Simulation summary

formula  system  theory  remark  solute-induced increase in specific grain boundary resistance [fΩ m²]  specific resistance [fΩ m²]  average reflection probability R [%]  ballistic Landauer conductance per unit area [×10¹⁵ S/m²]
N at the Σ3 (112)[1-10] symmetric tilt grain boundary (coherent twin) in bcc W  interstitial, 8.13 solute atoms per nm²  PBEsol + Landauer transport  the same calculation in r2SCAN missed its lab check on pure metals' clean boundaries; may not be converged  0.407  1.37  55.8  0.4068